DFT results

When BaNiGa3 (I4mm) is calculated with GGA-PBEsol (remark: without LO-TO splitting), the highest optical phonon frequency at Γ is 196 cm⁻¹.
When GdCuIn (P-62m) is calculated with MACE-MPA-0 (machine-learned potential) (remark: without LO-TO splitting), the highest optical phonon frequency at Γ is 158 cm⁻¹.
We ran MACE-MPA-0 (machine-learned potential) on Ta2SnO6 (C2/m) (remark: without LO-TO splitting) and found that its highest optical phonon frequency at Γ is 792 cm⁻¹.
We ran PET-MAD-S 1.6 (machine-learned potential) on NaAgCdSe2 (P3m1) (remark: without LO-TO splitting) and found that its highest optical phonon frequency at Γ is 166 cm⁻¹.